{"compound": "Sr-doped Pbcn HfO₂ (3.12 cat.% Sr) with compensating O vacancies on 1.56% of O sites", "system": "clamped to the polar phase's (001) plane at -3% biaxial strain, in its own lowest orientation, one quasi-random Hf31SrO63 cell", "method": "GGA-PBEsol", "remark": "not checked against measurements", "shortest axis of the pseudocubic unit cell [angstrom]": 4.872, "intermediate edge length of the pseudocubic cell [angstrom]": 5.083, "maximum pseudocubic lattice parameter [angstrom]": 5.770}
{"compound": "titanium-doped o-HfO₂ (Pbcn), dopant content 18.8% of cation sites", "system": "stress-free, one quasi-random Hf26Ti6O64 cell", "method": "r²SCAN", "remark": "not checked against measurements", "shortest axis of the pseudocubic unit cell [angstrom]": 4.844, "intermediate edge length of the pseudocubic cell [angstrom]": 5.157, "maximum pseudocubic lattice parameter [angstrom]": 5.698}
{"compound": "La-doped antipolar orthorhombic Pbca HfO₂ with 12.5% La on the cation sites and 3.12% charge-compensating O vacancies on the O sites", "system": "stress-free, one quasi-random Hf28La4O62 cell", "method": "r²SCAN+rVV10", "remark": "not checked against measurements", "shortest axis of the pseudocubic unit cell [angstrom]": 5.054, "intermediate edge length of the pseudocubic cell [angstrom]": 5.143, "maximum pseudocubic lattice parameter [angstrom]": 5.278}
{"compound": "antipolar orthorhombic (Pbca) HfO2 with Ce on 9.38% of the cation sites", "system": "stress-free, one quasi-random Hf29Ce3O64 cell", "method": "DFT-LDA", "shortest axis of the pseudocubic unit cell [angstrom]": 4.996, "intermediate edge length of the pseudocubic cell [angstrom]": 5.046, "maximum pseudocubic lattice parameter [angstrom]": 5.200}
{"compound": "tetragonal (P42/nmc) Hf₀.₅Zr₀.₅O₂:Lu with Lu at a cation-site fraction of 6.25% and compensating V_O at an O-site fraction of 1.56%", "system": "clamped to the polar phase's (111) plane at 0% biaxial strain, in its own lowest orientation, one quasi-random Hf15Zr15Lu2O63 cell", "method": "DFT-LDA", "remark": "not checked against measurements", "shortest axis of the pseudocubic unit cell [angstrom]": 5.025, "intermediate edge length of the pseudocubic cell [angstrom]": 5.037, "maximum pseudocubic lattice parameter [angstrom]": 5.108}
{"compound": "P21/c monoclinic phase of ZrO₂ with Ga dopants on 3.12% of cation sites and Nb co-dopants on 3.12%", "system": "stress-free, one quasi-random Zr30GaNbO64 cell", "method": "DFT-LDA", "remark": "not checked against measurements", "shortest axis of the pseudocubic unit cell [angstrom]": 5.072, "intermediate edge length of the pseudocubic cell [angstrom]": 5.161, "maximum pseudocubic lattice parameter [angstrom]": 5.239}
{"compound": "P21/c monoclinic phase of ZrO₂ with Y dopants at 12.5% of cation sites and charge-neutralizing O vacancies at 3.12% of sites", "system": "clamped to the polar phase's (001) plane at +2% biaxial strain, in its own lowest orientation, one quasi-random Zr28Y4O62 cell", "method": "DFT-LDA", "remark": "not checked against measurements", "shortest axis of the pseudocubic unit cell [angstrom]": 5.139, "intermediate edge length of the pseudocubic cell [angstrom]": 5.157, "maximum pseudocubic lattice parameter [angstrom]": 5.324}
{"compound": "P21/c monoclinic phase of HfO₂ with Y dopants at 6.25% of cation sites and charge-neutralizing O vacancies at 1.56% of sites", "system": "clamped to the polar phase's (111) plane at +2% biaxial strain, in its own lowest orientation, one quasi-random Hf30Y2O63 cell", "method": "DFT-LDA", "remark": "not checked against measurements", "shortest axis of the pseudocubic unit cell [angstrom]": 4.908, "intermediate edge length of the pseudocubic cell [angstrom]": 5.063, "maximum pseudocubic lattice parameter [angstrom]": 5.273}
{"compound": "monoclinic P21/c Hf₀.₅Zr₀.₅O₂", "system": "clamped to the polar phase's (011) plane at -2% biaxial strain, in its own lowest orientation, one quasi-random Hf16Zr16O64 cell", "method": "DFT-LDA", "remark": "not checked against measurements", "shortest axis of the pseudocubic unit cell [angstrom]": 5.094, "intermediate edge length of the pseudocubic cell [angstrom]": 5.095, "maximum pseudocubic lattice parameter [angstrom]": 5.334}
{"compound": "La-doped antipolar orthorhombic Pbca Hf₀.₅Zr₀.₅O₂ with 6.25% La on the cation sites and 1.56% charge-compensating O vacancies on the O sites", "system": "clamped to the polar phase's (001) plane at +1% biaxial strain, in its own lowest orientation, one quasi-random Hf15Zr15La2O63 cell", "method": "DFT-LDA", "remark": "not checked against measurements", "shortest axis of the pseudocubic unit cell [angstrom]": 4.964, "intermediate edge length of the pseudocubic cell [angstrom]": 5.072, "maximum pseudocubic lattice parameter [angstrom]": 5.277}
{"compound": "monoclinic (P21/c) HfO2 with Si on 6.25% of the cation sites", "system": "clamped to the polar phase's (001) plane at +1% biaxial strain, in its own lowest orientation, one quasi-random Hf30Si2O64 cell", "method": "GGA-PBEsol", "remark": "not checked against measurements", "shortest axis of the pseudocubic unit cell [angstrom]": 5.038, "intermediate edge length of the pseudocubic cell [angstrom]": 5.129, "maximum pseudocubic lattice parameter [angstrom]": 5.317}
{"compound": "antipolar orthorhombic (Pbca) Hf₀.₅Zr₀.₅O₂ doped with 6.25 cat.% Ti", "system": "clamped to the polar phase's (111) plane at -1% biaxial strain, in its own lowest orientation, one quasi-random Hf15Zr15Ti2O64 cell", "method": "DFT-LDA", "remark": "not checked against measurements", "shortest axis of the pseudocubic unit cell [angstrom]": 4.937, "intermediate edge length of the pseudocubic cell [angstrom]": 4.985, "maximum pseudocubic lattice parameter [angstrom]": 5.161}
{"compound": "tetragonal (P42/nmc) HfO2 with Tm on 12.5% of the cation sites and compensating vacancies on 3.12% of the O sites", "system": "stress-free, one quasi-random Hf28Tm4O62 cell", "method": "GGA-PBEsol", "remark": "not checked against measurements; the tetragonal cell is distorted, and is tetragonal only on average; nearer to cubic than to tetragonal", "shortest axis of the pseudocubic unit cell [angstrom]": 5.092, "intermediate edge length of the pseudocubic cell [angstrom]": 5.101, "maximum pseudocubic lattice parameter [angstrom]": 5.111}
{"compound": "tetragonal (P42/nmc) ZrO₂:Al with Al at a cation-site fraction of 12.5% and compensating V_O at an O-site fraction of 3.12%", "system": "stress-free, one quasi-random Zr28Al4O62 cell", "method": "GGA-PBEsol", "remark": "not checked against measurements; the tetragonal cell is distorted, and is tetragonal only on average", "shortest axis of the pseudocubic unit cell [angstrom]": 5.039, "intermediate edge length of the pseudocubic cell [angstrom]": 5.069, "maximum pseudocubic lattice parameter [angstrom]": 5.141}
{"compound": "tetragonal (P42/nmc) Hf₀.₅Zr₀.₅O₂:Be with Be at a cation-site fraction of 3.12% and compensating V_O at an O-site fraction of 1.56%", "system": "stress-free, one quasi-random Zr16Hf15BeO63 cell", "method": "GGA-PBEsol", "remark": "not checked against measurements", "shortest axis of the pseudocubic unit cell [angstrom]": 5.061, "intermediate edge length of the pseudocubic cell [angstrom]": 5.063, "maximum pseudocubic lattice parameter [angstrom]": 5.175}
{"compound": "P21/c monoclinic phase of Hf₀.₇₅Zr₀.₂₅O₂ with La dopants at 12.5% of cation sites and charge-neutralizing O vacancies at 3.12% of sites", "system": "stress-free, one quasi-random Hf21Zr7La4O62 cell", "method": "HSE", "remark": "not checked against measurements", "shortest axis of the pseudocubic unit cell [angstrom]": 5.212, "intermediate edge length of the pseudocubic cell [angstrom]": 5.237, "maximum pseudocubic lattice parameter [angstrom]": 5.365}
{"compound": "monoclinic HfO₂ of space group P21/c doped with Y (12.5% of cation sites) and Ge (6.25% of cation sites), compensated by vacancies on 3.12% of O sites", "system": "stress-free, one quasi-random Hf26Y4Ge2O62 cell", "method": "r²SCAN", "remark": "not checked against measurements", "shortest axis of the pseudocubic unit cell [angstrom]": 5.168, "intermediate edge length of the pseudocubic cell [angstrom]": 5.174, "maximum pseudocubic lattice parameter [angstrom]": 5.313}
{"compound": "substoichiometric antipolar Pbca HfO₂ missing 1.56% of its oxygen atoms, with the vacancies uncompensated", "system": "clamped to the polar phase's (111) plane at +2% biaxial strain, in its own lowest orientation, Hf32O63 cell", "method": "r²SCAN", "remark": "not checked against measurements", "shortest axis of the pseudocubic unit cell [angstrom]": 5.060, "intermediate edge length of the pseudocubic cell [angstrom]": 5.091, "maximum pseudocubic lattice parameter [angstrom]": 5.276}
{"compound": "monoclinic Hf₀.₅Zr₀.₅O₂ (P21/c) with uncompensated O vacancies on 1.56% of O sites", "system": "clamped to the polar phase's (001) plane at +2% biaxial strain, in its own lowest orientation, one quasi-random Hf16Zr16O63 cell", "method": "GGA-PBEsol", "remark": "not checked against measurements", "shortest axis of the pseudocubic unit cell [angstrom]": 5.130, "intermediate edge length of the pseudocubic cell [angstrom]": 5.135, "maximum pseudocubic lattice parameter [angstrom]": 5.345}
{"compound": "antipolar orthorhombic (Pbca) ZrO2 with Ce on 12.5% of the cation sites, with the dopants clustered on neighbouring sites", "system": "stress-free, Zr28Ce4O64 cell", "method": "DFT-LDA", "shortest axis of the pseudocubic unit cell [angstrom]": 5.045, "intermediate edge length of the pseudocubic cell [angstrom]": 5.085, "maximum pseudocubic lattice parameter [angstrom]": 5.239}
{"compound": "antipolar orthorhombic (Pbca) HfO2", "system": "clamped to the polar phase's (111) plane at 0% biaxial strain, in its own lowest orientation", "method": "GGA-PBEsol", "remark": "not checked against measurements", "shortest axis of the pseudocubic unit cell [angstrom]": 5.001, "intermediate edge length of the pseudocubic cell [angstrom]": 5.045, "maximum pseudocubic lattice parameter [angstrom]": 5.222}
{"compound": "tetragonal (P42/nmc) Hf₀.₅Zr₀.₅O₂:Sc with Sc at a cation-site fraction of 6.25% and compensating V_O at an O-site fraction of 1.56%", "system": "clamped to the polar phase's (111) plane at 0% biaxial strain, in its own lowest orientation, one quasi-random Hf15Zr15Sc2O63 cell", "method": "DFT-LDA", "remark": "not checked against measurements", "shortest axis of the pseudocubic unit cell [angstrom]": 5.014, "intermediate edge length of the pseudocubic cell [angstrom]": 5.015, "maximum pseudocubic lattice parameter [angstrom]": 5.104}
{"compound": "tetragonal (P42/nmc) ZrO2 with Ba on 9.38% of the cation sites and compensating vacancies on 4.69% of the O sites", "system": "stress-free, one quasi-random Zr29Ba3O61 cell", "method": "r²SCAN+rVV10", "remark": "not checked against measurements; the tetragonal cell is distorted, and is tetragonal only on average", "shortest axis of the pseudocubic unit cell [angstrom]": 5.154, "intermediate edge length of the pseudocubic cell [angstrom]": 5.177, "maximum pseudocubic lattice parameter [angstrom]": 5.210}
{"compound": "monoclinic P21/c ZrO₂", "system": "clamped to the polar phase's (101) plane at -3% biaxial strain, in its own lowest orientation", "method": "r²SCAN+rVV10", "remark": "not checked against measurements; the monoclinic phase is strongly distorted", "shortest axis of the pseudocubic unit cell [angstrom]": 4.909, "intermediate edge length of the pseudocubic cell [angstrom]": 5.229, "maximum pseudocubic lattice parameter [angstrom]": 5.479}
{"compound": "P21/c monoclinic phase of Hf₀.₅Zr₀.₅O₂ with Mg dopants at 6.25% of cation sites and charge-neutralizing O vacancies at 3.12% of sites", "system": "clamped to the polar phase's (001) plane at -2% biaxial strain, in its own lowest orientation, one quasi-random Hf15Zr15Mg2O62 cell", "method": "r²SCAN+rVV10", "remark": "not checked against measurements", "shortest axis of the pseudocubic unit cell [angstrom]": 4.944, "intermediate edge length of the pseudocubic cell [angstrom]": 5.116, "maximum pseudocubic lattice parameter [angstrom]": 5.363}
{"compound": "antipolar orthorhombic ZrO₂ (Pbca) with 3.12 cat.% Ga, 3.12 cat.% Sc and charge-compensating oxygen vacancies (1.56% of O sites)", "system": "stress-free, one quasi-random Zr30GaScO63 cell", "method": "GGA-PBEsol", "remark": "not checked against measurements", "shortest axis of the pseudocubic unit cell [angstrom]": 5.018, "intermediate edge length of the pseudocubic cell [angstrom]": 5.073, "maximum pseudocubic lattice parameter [angstrom]": 5.234}
{"compound": "monoclinic HfO₂ of space group P21/c doped with La (12.5% of cation sites) and Ge (6.25% of cation sites), compensated by vacancies on 3.12% of O sites", "system": "stress-free, one quasi-random Hf26La4Ge2O62 cell", "method": "GGA-PBEsol", "remark": "not checked against measurements; the monoclinic phase is strongly distorted", "shortest axis of the pseudocubic unit cell [angstrom]": 5.150, "intermediate edge length of the pseudocubic cell [angstrom]": 5.171, "maximum pseudocubic lattice parameter [angstrom]": 5.346}
{"compound": "tetragonal polymorph of ZrO₂ (P42/nmc) with 6.25% of its cation sites taken by Sr and 6.25% by Mo", "system": "stress-free, one quasi-random Zr28Sr2Mo2O64 cell", "method": "GGA-PBEsol", "remark": "not checked against measurements", "shortest axis of the pseudocubic unit cell [angstrom]": 5.098, "intermediate edge length of the pseudocubic cell [angstrom]": 5.133, "maximum pseudocubic lattice parameter [angstrom]": 5.201}
{"compound": "tetragonal HfO₂ (P42/nmc) with cation sites 6.25% occupied by Y and O sites 1.56% vacant for compensation and 3.12% vacant uncompensated", "system": "stress-free, one quasi-random Hf30Y2O61 cell", "method": "r²SCAN", "remark": "not checked against measurements", "shortest axis of the pseudocubic unit cell [angstrom]": 5.078, "intermediate edge length of the pseudocubic cell [angstrom]": 5.078, "maximum pseudocubic lattice parameter [angstrom]": 5.176}
{"compound": "non-polar orthorhombic (Pbcn) HfO2 with Mg on 3.12% of the cation sites and compensating vacancies on 1.56% of the O sites", "system": "stress-free, one quasi-random Hf31MgO63 cell", "method": "DFT-LDA", "remark": "not checked against measurements", "shortest axis of the pseudocubic unit cell [angstrom]": 4.902, "intermediate edge length of the pseudocubic cell [angstrom]": 5.137, "maximum pseudocubic lattice parameter [angstrom]": 5.596}
{"compound": "P21/c monoclinic phase of Hf₀.₅Zr₀.₅O₂ with Zn dopants at 3.12% of cation sites and charge-neutralizing O vacancies at 1.56% of sites", "system": "clamped to the polar phase's (111) plane at 0% biaxial strain, in its own lowest orientation, one quasi-random Zr16Hf15ZnO63 cell", "method": "r²SCAN+rVV10", "remark": "not checked against measurements; the monoclinic phase is strongly distorted", "shortest axis of the pseudocubic unit cell [angstrom]": 5.068, "intermediate edge length of the pseudocubic cell [angstrom]": 5.174, "maximum pseudocubic lattice parameter [angstrom]": 5.387}
{"compound": "Ba-doped polar orthorhombic HfO₂ (Pca2₁) with Ba on 3.12% of cation sites and charge-compensating vacancies on 1.56% of O sites", "system": "clamped to the polar phase's (111) plane at +2% biaxial strain, in its own lowest orientation, one quasi-random Hf31BaO63 cell", "method": "DFT-LDA", "remark": "not checked against measurements", "shortest axis of the pseudocubic unit cell [angstrom]": 5.022, "intermediate edge length of the pseudocubic cell [angstrom]": 5.053, "maximum pseudocubic lattice parameter [angstrom]": 5.246}